At the ωB97M-V/SMD//B3LYP-D4 with no outer waters level, [Sn(SO4)2]2- (solvent: water) (distorted pyramidal, with the ion at the apex, singlet, ligand bound by 4 sulfuryl O; ligand, in any protonation state: sulfate) shows a lowest Wiberg bond order from Sn to the ligand's sulfuryl O of 0.27 and a highest Wiberg bond order from Sn to the ligand's sulfuryl O of 0.41.